Relaxed structures from a DFT study of the etch step *RuF4 + *F → RuF5(g) (the Ru is an adatom, and takes F from the terrace) on RuAl(110) with 9.0 F per nm² on its terrace

They can include metastable forms and reference structures, such as a clean host or a free molecule. Learned potentials proposed many of the starting structures, and made any amorphous part.

A slab (Al32F13Ru33), relaxed in r2SCAN+rVV10 with the first 32 atoms held:
78
Lattice="11.9071 0 0 -5.9535 8.4196 0 0 0 20" pbc="T T F"
Al 1.488 0 6
Al 4.465 0 6
Al 7.442 0 6
Al 10.419 0 6
Ru 0 2.105 6
Ru 2.977 2.105 6
Ru 5.954 2.105 6
Ru 8.93 2.105 6
Al -1.488 4.21 6
Al 1.488 4.21 6
Al 4.465 4.21 6
Al 7.442 4.21 6
Ru -2.977 6.315 6
Ru 0 6.315 6
Ru 2.977 6.315 6
Ru 5.954 6.315 6
Ru 0 0 8.105
Ru 2.977 0 8.105
Ru 5.954 0 8.105
Ru 8.93 0 8.105
Al -1.488 2.105 8.105
Al 1.488 2.105 8.105
Al 4.465 2.105 8.105
Al 7.442 2.105 8.105
Ru -2.977 4.21 8.105
Ru 0 4.21 8.105
Ru 2.977 4.21 8.105
Ru 5.954 4.21 8.105
Al -4.465 6.315 8.105
Al -1.488 6.315 8.105
Al 1.488 6.315 8.105
Al 4.465 6.315 8.105
Al -1.496 4.221 10.113
Al 1.489 4.215 10.137
Al 4.474 4.221 10.113
Al 7.442 4.199 10.082
Al -1.524 8.406 10.1
Al 1.489 8.415 10.146
Al 4.501 8.405 10.1
Al 1.488 0.01 10.203
Ru -0.006 2.134 10.257
Ru 2.983 2.135 10.259
Ru 5.951 2.078 10.263
Ru 8.933 2.078 10.264
Ru -3 6.327 10.309
Ru 0.004 6.294 10.29
Ru 2.973 6.294 10.291
Ru 5.978 6.328 10.309
Ru 5.992 4.152 12.069
Ru 8.892 4.152 12.069
Ru -0.105 8.377 12.116
Ru 3.082 8.378 12.117
Ru 3.101 0.094 12.227
Ru 11.782 0.094 12.229
Ru 0.004 4.238 12.319
Ru 2.975 4.237 12.32
Al 7.441 1.928 12.363
Al 1.488 2.093 12.362
Al -1.535 2.201 12.393
Al 4.513 2.2 12.393
Al -1.594 6.195 12.41
Al 4.571 6.194 12.409
Al 7.442 6.306 12.508
Al 1.49 6.453 12.504
F 6.157 2.431 13.588
F 8.726 2.432 13.587
F -3.09 5.712 13.644
F 6.067 5.712 13.645
F -4.465 7.744 13.591
F -0.901 1.394 13.813
F 3.879 1.392 13.813
F -0.918 7.08 13.759
F 3.896 7.082 13.757
F 1.489 2.161 14.172
Ru 1.489 4.208 14.276
F 1.489 6.255 14.297
F -0.495 4.215 14.379
F 3.472 4.217 14.379

A slab (Al32F13Ru33, net moment 1.5 μB), relaxed in r2SCAN+rVV10 with the first 32 atoms held:
78
Lattice="11.9071 0 0 -5.9535 8.4196 0 0 0 20" pbc="T T F"
Al 1.488 0 6
Al 4.465 0 6
Al 7.442 0 6
Al 10.419 0 6
Ru 0 2.105 6
Ru 2.977 2.105 6
Ru 5.954 2.105 6
Ru 8.93 2.105 6
Al -1.488 4.21 6
Al 1.488 4.21 6
Al 4.465 4.21 6
Al 7.442 4.21 6
Ru -2.977 6.315 6
Ru 0 6.315 6
Ru 2.977 6.315 6
Ru 5.954 6.315 6
Ru 0 0 8.105
Ru 2.977 0 8.105
Ru 5.954 0 8.105
Ru 8.93 0 8.105
Al -1.488 2.105 8.105
Al 1.488 2.105 8.105
Al 4.465 2.105 8.105
Al 7.442 2.105 8.105
Ru -2.977 4.21 8.105
Ru 0 4.21 8.105
Ru 2.977 4.21 8.105
Ru 5.954 4.21 8.105
Al -4.465 6.315 8.105
Al -1.488 6.315 8.105
Al 1.488 6.315 8.105
Al 4.465 6.315 8.105
Al 7.442 0.002 10.129
Al -1.497 4.217 10.115
Al 1.488 4.207 10.139
Al 4.474 4.217 10.115
Al 7.441 4.199 10.078
Al -1.531 8.405 10.089
Al 4.51 8.406 10.088
Al 1.487 0.001 10.201
Ru -0.006 2.124 10.27
Ru 2.982 2.125 10.269
Ru 5.95 2.075 10.273
Ru 8.934 2.075 10.274
Ru -2.998 6.329 10.313
Ru 0.008 6.298 10.298
Ru 2.969 6.299 10.298
Ru 5.974 6.328 10.312
Ru 6 4.147 12.07
Ru 8.883 4.15 12.069
Ru -0.106 8.368 12.096
Ru 3.084 8.368 12.094
Ru 3.118 0.099 12.247
Ru 11.761 0.099 12.252
Ru 0.004 4.243 12.322
Ru 2.972 4.242 12.319
Al 7.443 1.918 12.375
Al 1.488 2.099 12.36
Al -1.543 2.214 12.417
Al 4.518 2.212 12.416
Al -1.602 6.179 12.417
Al 4.578 6.174 12.414
Al -4.466 6.32 12.507
Al 1.489 6.446 12.518
F 6.162 2.441 13.598
F 8.724 2.443 13.598
F -3.099 5.714 13.645
F 6.081 5.709 13.646
F -4.464 7.756 13.598
F -0.899 1.411 13.835
F 3.878 1.405 13.832
F -0.951 7.1 13.755
F 3.944 7.105 13.753
F 1.489 2.166 14.167
Ru 1.49 4.215 14.284
F 1.494 6.267 14.31
F -0.494 4.223 14.386
F 3.473 4.221 14.384

A slab (Al32F13Ru33), relaxed in r2SCAN+rVV10 with the first 32 atoms held:
78
Lattice="11.9071 0 0 -5.9535 8.4196 0 0 0 20" pbc="T T F"
Al 1.488 0 6
Al 4.465 0 6
Al 7.442 0 6
Al 10.419 0 6
Ru 0 2.105 6
Ru 2.977 2.105 6
Ru 5.954 2.105 6
Ru 8.93 2.105 6
Al -1.488 4.21 6
Al 1.488 4.21 6
Al 4.465 4.21 6
Al 7.442 4.21 6
Ru -2.977 6.315 6
Ru 0 6.315 6
Ru 2.977 6.315 6
Ru 5.954 6.315 6
Ru 0 0 8.105
Ru 2.977 0 8.105
Ru 5.954 0 8.105
Ru 8.93 0 8.105
Al -1.488 2.105 8.105
Al 1.488 2.105 8.105
Al 4.465 2.105 8.105
Al 7.442 2.105 8.105
Ru -2.977 4.21 8.105
Ru 0 4.21 8.105
Ru 2.977 4.21 8.105
Ru 5.954 4.21 8.105
Al -4.465 6.315 8.105
Al -1.488 6.315 8.105
Al 1.488 6.315 8.105
Al 4.465 6.315 8.105
Al 1.501 0.016 10.109
Al 4.465 0.039 10.14
Al 7.429 0.016 10.11
Al -1.488 4.211 10.116
Al 1.452 4.237 10.119
Al 7.478 4.237 10.119
Al 4.465 8.416 10.141
Ru 0.004 2.091 10.225
Ru 8.927 2.091 10.225
Al 4.465 4.235 10.153
Ru 2.976 2.171 10.28
Ru 5.954 2.171 10.279
Ru -2.951 6.335 10.298
Ru -0.026 6.335 10.297
Ru 2.972 6.286 10.315
Ru 5.958 6.285 10.316
Ru 2.926 0.055 12.121
Ru 6.005 0.056 12.123
Ru -0.046 4.139 12.145
Ru 8.977 4.139 12.144
Ru 2.922 8.316 12.14
Ru 6.008 8.315 12.141
Al 10.419 1.88 12.286
Al 1.41 2.107 12.332
Al 7.519 2.109 12.332
Ru 2.9 4.183 12.324
Ru 6.03 4.184 12.323
Al 4.465 2.037 12.392
Al -4.324 6.214 12.435
Al 1.348 6.215 12.434
Al 4.465 6.315 12.523
Al -1.488 6.4 12.498
F -0.191 2.318 13.544
F 9.122 2.319 13.544
F -1.488 4.926 13.609
F -2.853 6.896 13.636
F -0.123 6.896 13.636
F 2.116 1.344 13.74
F 6.815 1.344 13.741
F 2.298 6.972 13.712
F 6.632 6.971 13.713
F 4.465 2.096 14.189
Ru 4.465 4.131 14.263
F 4.465 6.157 14.324
F 2.486 4.11 14.39
F 6.444 4.112 14.39

A slab (Al32F13Ru33), relaxed in r2SCAN+rVV10 with the first 32 atoms held:
78
Lattice="11.9071 0 0 -5.9535 8.4196 0 0 0 20" pbc="T T F"
Al 1.488 0 6
Al 4.465 0 6
Al 7.442 0 6
Al 10.419 0 6
Ru 0 2.105 6
Ru 2.977 2.105 6
Ru 5.954 2.105 6
Ru 8.93 2.105 6
Al -1.488 4.21 6
Al 1.488 4.21 6
Al 4.465 4.21 6
Al 7.442 4.21 6
Ru -2.977 6.315 6
Ru 0 6.315 6
Ru 2.977 6.315 6
Ru 5.954 6.315 6
Ru 0 0 8.105
Ru 2.977 0 8.105
Ru 5.954 0 8.105
Ru 8.93 0 8.105
Al -1.488 2.105 8.105
Al 1.488 2.105 8.105
Al 4.465 2.105 8.105
Al 7.442 2.105 8.105
Ru -2.977 4.21 8.105
Ru 0 4.21 8.105
Ru 2.977 4.21 8.105
Ru 5.954 4.21 8.105
Al -4.465 6.315 8.105
Al -1.488 6.315 8.105
Al 1.488 6.315 8.105
Al 4.465 6.315 8.105
Al 1.485 0.01 10.076
Al -1.479 4.218 10.098
Al 1.487 4.217 10.102
Al 4.446 4.221 10.14
Al 7.458 4.193 10.108
Al 1.504 8.418 10.08
Al 4.403 0.019 10.172
Ru 2.993 2.131 10.222
Ru 5.954 6.275 10.241
Al 4.517 8.401 10.161
Ru -0.034 2.102 10.262
Ru 5.943 2.125 10.329
Ru 8.968 2.079 10.338
Ru -2.947 6.319 10.299
Ru 2.964 6.298 10.268
Ru -0.039 6.374 10.357
Ru 6.055 0.13 12.108
Ru -2.936 4.18 12.093
Ru 0.028 4.245 12.07
Ru 2.954 8.375 12.109
Ru 2.709 0.04 12.241
Ru -5.759 8.39 12.245
Al 1.454 2.194 12.261
Ru 5.938 4.091 12.312
Ru 2.946 4.195 12.322
Al 7.428 6.099 12.266
Al 4.508 6.306 12.353
Al 4.277 2 12.52
Al 7.578 2.146 12.521
Al 1.469 6.295 12.451
Al -1.384 2.114 12.55
Al -1.482 6.306 12.612
F 10.521 0.662 13.616
F 0.089 2.645 13.644
F 0.041 5.84 13.644
F -1.537 7.79 13.586
F 9.082 2.615 13.681
F 6.768 1.34 13.837
F -2.533 5.48 13.778
F -4.692 6.978 13.754
F 2.239 7.126 13.783
F 4.631 6.242 14.155
F 4.296 2.149 14.328
Ru 4.464 4.198 14.279
F 6.445 4.114 14.366
F 2.487 4.312 14.4

A slab (Al32F13Ru33, net moment 0.6 μB), relaxed in r2SCAN+rVV10 with the first 32 atoms held:
78
Lattice="11.9071 0 0 -5.9535 8.4196 0 0 0 20" pbc="T T F"
Al 1.488 0 6
Al 4.465 0 6
Al 7.442 0 6
Al 10.419 0 6
Ru 0 2.105 6
Ru 2.977 2.105 6
Ru 5.954 2.105 6
Ru 8.93 2.105 6
Al -1.488 4.21 6
Al 1.488 4.21 6
Al 4.465 4.21 6
Al 7.442 4.21 6
Ru -2.977 6.315 6
Ru 0 6.315 6
Ru 2.977 6.315 6
Ru 5.954 6.315 6
Ru 0 0 8.105
Ru 2.977 0 8.105
Ru 5.954 0 8.105
Ru 8.93 0 8.105
Al -1.488 2.105 8.105
Al 1.488 2.105 8.105
Al 4.465 2.105 8.105
Al 7.442 2.105 8.105
Ru -2.977 4.21 8.105
Ru 0 4.21 8.105
Ru 2.977 4.21 8.105
Ru 5.954 4.21 8.105
Al -4.465 6.315 8.105
Al -1.488 6.315 8.105
Al 1.488 6.315 8.105
Al 4.465 6.315 8.105
Al 1.482 0.01 10.079
Al -1.467 4.22 10.101
Al 1.482 4.218 10.109
Al 4.451 4.214 10.145
Al 7.456 4.192 10.112
Al 1.517 8.395 10.058
Al 4.377 -0.001 10.163
Ru 2.996 2.129 10.224
Ru 5.954 6.274 10.236
Al 4.524 8.4 10.155
Ru -0.035 2.101 10.259
Ru -2.954 6.313 10.3
Ru 2.972 6.295 10.275
Ru 5.94 2.086 10.363
Ru 8.956 2.074 10.37
Ru -0.032 6.391 10.351
Ru 6.088 0.209 12.092
Ru -2.923 4.19 12.094
Ru 0.029 4.24 12.088
Ru 2.958 8.389 12.099
Ru 2.692 0.037 12.248
Ru -5.774 8.388 12.248
Al 1.452 2.192 12.257
Ru 5.935 4.075 12.314
Ru 2.945 4.195 12.33
Al 7.417 6.09 12.268
Al 1.468 6.288 12.433
Al 4.518 6.3 12.354
Al 4.24 2.01 12.56
Al -1.369 2.122 12.557
Al 7.619 2.192 12.644
Al -1.466 6.32 12.59
F -1.506 7.814 13.548
F 10.514 0.669 13.621
F 0.046 5.852 13.637
F 0.105 2.639 13.655
F 9.119 2.645 13.731
F -2.519 5.508 13.765
F -4.675 6.987 13.752
F 2.22 7.138 13.764
F 6.806 1.339 13.913
F 4.623 6.249 14.156
Ru 4.459 4.207 14.294
F 4.293 2.155 14.363
F 6.439 4.116 14.387
F 2.481 4.329 14.404

A slab (Al32F13Ru33, net moment 1.6 μB), relaxed in r2SCAN+rVV10 with the first 32 atoms held:
78
Lattice="11.9071 0 0 -5.9535 8.4196 0 0 0 22.5" pbc="T T F"
Al 1.488 0 6
Al 4.465 0 6
Al 7.442 0 6
Al 10.419 0 6
Ru 0 2.105 6
Ru 2.977 2.105 6
Ru 5.954 2.105 6
Ru 8.93 2.105 6
Al -1.488 4.21 6
Al 1.488 4.21 6
Al 4.465 4.21 6
Al 7.442 4.21 6
Ru -2.977 6.315 6
Ru 0 6.315 6
Ru 2.977 6.315 6
Ru 5.954 6.315 6
Ru 0 0 8.105
Ru 2.977 0 8.105
Ru 5.954 0 8.105
Ru 8.93 0 8.105
Al -1.488 2.105 8.105
Al 1.488 2.105 8.105
Al 4.465 2.105 8.105
Al 7.442 2.105 8.105
Ru -2.977 4.21 8.105
Ru 0 4.21 8.105
Ru 2.977 4.21 8.105
Ru 5.954 4.21 8.105
Al -4.465 6.315 8.105
Al -1.488 6.315 8.105
Al 1.488 6.315 8.105
Al 4.465 6.315 8.105
Al 7.443 0.002 10.125
Al -1.497 4.216 10.116
Al 1.488 4.207 10.138
Al 4.475 4.216 10.116
Al 7.441 4.198 10.079
Al -1.536 8.405 10.088
Al 4.514 8.406 10.088
Al 1.487 0 10.205
Ru -0.007 2.124 10.27
Ru 2.982 2.125 10.269
Ru 5.951 2.072 10.274
Ru 8.934 2.073 10.275
Ru -2.997 6.328 10.312
Ru 0.008 6.3 10.301
Ru 2.969 6.3 10.298
Ru 5.974 6.327 10.311
Ru 6.001 4.146 12.071
Ru 8.882 4.148 12.07
Ru -0.105 8.367 12.089
Ru 3.082 8.368 12.089
Ru 3.123 0.099 12.254
Ru 11.758 0.098 12.258
Ru 0.004 4.244 12.322
Ru 2.971 4.243 12.319
Al 7.442 1.92 12.377
Al 1.488 2.098 12.356
Al -1.542 2.214 12.418
Al 4.518 2.213 12.416
Al -1.605 6.175 12.417
Al 4.58 6.171 12.412
Al -4.467 6.322 12.504
Al 1.49 6.444 12.522
F 6.162 2.443 13.6
F 8.723 2.443 13.6
F -3.102 5.713 13.644
F 6.084 5.709 13.645
F -4.464 7.758 13.598
F -0.898 1.415 13.837
F 3.878 1.41 13.835
F -0.964 7.108 13.753
F 3.953 7.11 13.75
F 1.491 2.167 14.163
Ru 1.488 4.216 14.284
F 1.493 6.269 14.312
F -0.496 4.224 14.386
F 3.471 4.221 14.385

A slab (Al32F8Ru32, net moment 1.5 μB), relaxed in r2SCAN+rVV10 with the first 32 atoms held:
72
Lattice="11.9071 0 0 -5.9535 8.4196 0 0 0 22.5" pbc="T T F"
Al 1.488 0 6
Al 4.465 0 6
Al 7.442 0 6
Al 10.419 0 6
Ru 0 2.105 6
Ru 2.977 2.105 6
Ru 5.954 2.105 6
Ru 8.93 2.105 6
Al -1.488 4.21 6
Al 1.488 4.21 6
Al 4.465 4.21 6
Al 7.442 4.21 6
Ru -2.977 6.315 6
Ru 0 6.315 6
Ru 2.977 6.315 6
Ru 5.954 6.315 6
Ru 0 0 8.105
Ru 2.977 0 8.105
Ru 5.954 0 8.105
Ru 8.93 0 8.105
Al -1.488 2.105 8.105
Al 1.488 2.105 8.105
Al 4.465 2.105 8.105
Al 7.442 2.105 8.105
Ru -2.977 4.21 8.105
Ru 0 4.21 8.105
Ru 2.977 4.21 8.105
Ru 5.954 4.21 8.105
Al -4.465 6.315 8.105
Al -1.488 6.315 8.105
Al 1.488 6.315 8.105
Al 4.465 6.315 8.105
Al 1.429 0.041 10.121
Al 7.493 0.043 10.116
Al 4.441 0.088 10.076
Al -1.425 4.149 10.148
Al 7.448 4.148 10.075
Al 4.441 4.21 10.136
Ru 0.016 2.097 10.183
Al 1.473 4.214 10.213
Ru 2.965 6.318 10.232
Al 4.474 8.418 10.23
Ru 2.973 2.102 10.271
Ru 5.943 2.129 10.308
Ru 8.928 2.122 10.294
Ru -2.961 6.301 10.285
Ru 5.989 6.278 10.277
Ru -0.053 6.371 10.328
Ru -2.973 4.639 12.088
Ru -3.03 7.906 12.077
Ru -0.051 8.005 12.103
Ru 8.782 0.091 12.237
Ru 3.084 4.135 12.191
Ru 6.078 4.617 12.155
Al -1.381 2.051 12.252
Al 1.475 2.101 12.304
Ru -0.044 4.181 12.311
Al 4.336 6.498 12.333
Ru -5.816 8.373 12.326
Al 4.435 1.774 12.378
Al 7.302 2.304 12.421
Al 1.62 6.154 12.392
Al -1.461 6.288 13.474
F 5.781 2.07 13.588
F 3.116 2.254 13.583
F 8.349 1.74 13.716
F 3.005 6.198 13.707
Al -4.259 6.428 13.87
F 6.698 5.087 14.373
F -0.424 5.231 14.371
F -5.253 7.717 14.443
F -2.744 6.441 14.856

A slab (Al32F13Ru33, net moment 1.1 μB), relaxed in r2SCAN+rVV10 with the first 32 atoms held:
78
Lattice="11.9071 0 0 -5.9535 8.4196 0 0 0 22.5" pbc="T T F"
Al 1.488 0 6
Al 4.465 0 6
Al 7.442 0 6
Al 10.419 0 6
Ru 0 2.105 6
Ru 2.977 2.105 6
Ru 5.954 2.105 6
Ru 8.93 2.105 6
Al -1.488 4.21 6
Al 1.488 4.21 6
Al 4.465 4.21 6
Al 7.442 4.21 6
Ru -2.977 6.315 6
Ru 0 6.315 6
Ru 2.977 6.315 6
Ru 5.954 6.315 6
Ru 0 0 8.105
Ru 2.977 0 8.105
Ru 5.954 0 8.105
Ru 8.93 0 8.105
Al -1.488 2.105 8.105
Al 1.488 2.105 8.105
Al 4.465 2.105 8.105
Al 7.442 2.105 8.105
Ru -2.977 4.21 8.105
Ru 0 4.21 8.105
Ru 2.977 4.21 8.105
Ru 5.954 4.21 8.105
Al -4.465 6.315 8.105
Al -1.488 6.315 8.105
Al 1.488 6.315 8.105
Al 4.465 6.315 8.105
Al 1.49 0 10.097
Al 7.441 0 10.095
Al -1.489 4.21 10.086
Al 1.473 4.21 10.123
Al 4.465 4.21 10.123
Al 7.458 4.209 10.123
Al 10.42 0.008 10.15
Al -1.49 8.411 10.151
Ru 0.007 2.092 10.268
Ru 2.983 2.127 10.307
Ru 5.947 2.127 10.307
Ru 8.923 2.091 10.27
Ru -2.984 6.327 10.268
Ru 0.008 6.328 10.269
Ru 2.983 6.294 10.308
Ru 5.948 6.292 10.307
Ru 2.894 0.069 12.147
Ru 6.036 0.071 12.143
Ru -2.906 4.209 12.095
Ru -0.071 4.209 12.094
Ru -5.87 8.349 12.144
Ru 2.893 8.348 12.142
Al 10.418 1.949 12.343
Ru 2.978 4.21 12.298
Ru 5.951 4.209 12.297
Al -1.489 6.469 12.341
Al 1.387 2.22 12.423
Al 7.545 2.22 12.426
Al -4.362 6.199 12.423
Al 1.385 6.199 12.426
Al 4.464 2.035 12.516
Al 4.466 6.384 12.517
F -0.191 2.41 13.597
F 9.121 2.412 13.598
F -2.786 6.008 13.597
F -0.191 6.008 13.597
F 2.123 1.355 13.755
F 6.807 1.353 13.755
F 2.123 7.065 13.755
F 6.807 7.064 13.754
F 4.466 2.166 14.297
F 2.474 4.209 14.33
Ru 4.465 4.209 14.316
F 6.457 4.207 14.329
F 4.466 6.253 14.299
F 4.463 4.209 16.186

A slab (Al32F13Ru33, net moment 2.8 μB), relaxed in r2SCAN+rVV10 with the first 32 atoms held:
78
Lattice="11.9071 0 0 -5.9535 8.4196 0 0 0 22.5" pbc="T T F"
Al 1.488 0 6
Al 4.465 0 6
Al 7.442 0 6
Al 10.419 0 6
Ru 0 2.105 6
Ru 2.977 2.105 6
Ru 5.954 2.105 6
Ru 8.93 2.105 6
Al -1.488 4.21 6
Al 1.488 4.21 6
Al 4.465 4.21 6
Al 7.442 4.21 6
Ru -2.977 6.315 6
Ru 0 6.315 6
Ru 2.977 6.315 6
Ru 5.954 6.315 6
Ru 0 0 8.105
Ru 2.977 0 8.105
Ru 5.954 0 8.105
Ru 8.93 0 8.105
Al -1.488 2.105 8.105
Al 1.488 2.105 8.105
Al 4.465 2.105 8.105
Al 7.442 2.105 8.105
Ru -2.977 4.21 8.105
Ru 0 4.21 8.105
Ru 2.977 4.21 8.105
Ru 5.954 4.21 8.105
Al -4.465 6.315 8.105
Al -1.488 6.315 8.105
Al 1.488 6.315 8.105
Al 4.465 6.315 8.105
Al 1.55 0.052 10.06
Al -1.421 4.165 10.064
Al 4.436 4.187 10.096
Al 7.4 4.166 10.071
Al 1.544 8.377 10.08
Al 10.36 0.045 10.154
Al 1.474 4.216 10.167
Al -1.557 8.383 10.156
Ru 5.95 2.035 10.347
Ru 0.012 2.069 10.268
Ru 2.997 2.128 10.297
Ru 8.907 2.14 10.297
Ru -0.025 6.347 10.285
Ru 3.01 6.288 10.294
Ru -3.024 6.263 10.369
Ru 5.97 6.372 10.361
Ru -2.933 4.4 12.015
Ru 6.057 0.147 12.091
Ru -0.097 4.223 12.135
Ru 5.864 4.322 12.127
Ru 6.101 8.184 12.059
Ru -3.118 8.406 12.183
Ru 2.874 8.389 12.179
Al 10.44 1.932 12.347
Ru 3.031 4.23 12.336
Al 1.394 2.216 12.399
Al 1.4 6.205 12.376
Al 4.404 2.049 12.543
Al 7.532 2.395 12.512
Al -1.457 6.553 12.46
Al 4.387 6.43 12.659
F -0.181 2.419 13.593
F 9.144 2.382 13.601
F 2.188 1.421 13.746
Al 7.336 5.61 13.695
F -0.193 6.002 13.652
F 2.184 6.988 13.746
F 6.882 1.34 13.75
F -2.772 5.774 13.891
F -4.798 7.308 13.895
F 4.584 2.271 14.298
F 2.679 4.154 14.386
Ru 4.64 4.33 14.405
F 4.561 6.373 14.453
F 6.734 4.747 15.042
F 4.601 4.191 16.272

A slab (Al32F13Ru33, net moment 0.2 μB), relaxed in r2SCAN+rVV10 with the first 32 atoms held:
78
Lattice="11.9071 0 0 -5.9535 8.4196 0 0 0 22.5" pbc="T T F"
Al 1.488 0 6
Al 4.465 0 6
Al 7.442 0 6
Al 10.419 0 6
Ru 0 2.105 6
Ru 2.977 2.105 6
Ru 5.954 2.105 6
Ru 8.93 2.105 6
Al -1.488 4.21 6
Al 1.488 4.21 6
Al 4.465 4.21 6
Al 7.442 4.21 6
Ru -2.977 6.315 6
Ru 0 6.315 6
Ru 2.977 6.315 6
Ru 5.954 6.315 6
Ru 0 0 8.105
Ru 2.977 0 8.105
Ru 5.954 0 8.105
Ru 8.93 0 8.105
Al -1.488 2.105 8.105
Al 1.488 2.105 8.105
Al 4.465 2.105 8.105
Al 7.442 2.105 8.105
Ru -2.977 4.21 8.105
Ru 0 4.21 8.105
Ru 2.977 4.21 8.105
Ru 5.954 4.21 8.105
Al -4.465 6.315 8.105
Al -1.488 6.315 8.105
Al 1.488 6.315 8.105
Al 4.465 6.315 8.105
Al 1.504 0.035 10.107
Al 4.494 0.027 10.084
Al 10.401 0.021 10.079
Al -1.475 4.202 10.123
Al 1.468 4.221 10.091
Al 4.45 4.217 10.119
Al 7.462 4.2 10.141
Al 7.411 0.007 10.163
Ru -0.002 6.324 10.216
Ru 2.97 2.107 10.321
Ru 8.934 2.119 10.287
Ru 5.951 2.154 10.305
Ru -3 6.318 10.259
Ru 2.975 6.333 10.278
Ru 0.021 2.062 10.352
Ru 5.969 6.316 10.367
Ru 8.997 0.026 12.121
Ru 0.035 4.235 12.109
Ru 2.906 4.252 12.081
Ru -2.871 8.194 12.125
Ru 5.866 8.22 12.127
Ru 5.833 0.042 12.173
Ru -2.929 4.219 12.306
Ru 5.953 4.226 12.312
Al -1.417 6.223 12.31
Al 1.423 6.464 12.327
Al 7.457 2.033 12.449
Al 4.351 2.221 12.449
Al 1.485 2.096 12.549
Al -1.417 2.195 12.459
Al 4.33 6.189 12.504
Al -4.368 6.267 12.653
F 1.501 0.636 13.558
F 0.009 6.096 13.599
F 2.702 6.074 13.619
F 0.079 2.645 13.663
F 2.85 2.698 13.668
F 9.828 1.249 13.764
F 5.014 1.325 13.785
F 5.124 7.002 13.825
F 7.42 2.119 14.232
F 5.442 4.166 14.339
Ru 7.438 4.155 14.341
F -2.48 4.087 14.356
F -4.377 6.209 14.438
F 7.443 4.046 16.208
